| Compound | Space group | Theory | Average volume per atom [Å³/atom] |
|---|---|---|---|
| strontium platinum phosphide (SrPt₃P) | I4mm | MACE-MPA-0 (machine-learned potential) | 18.7 |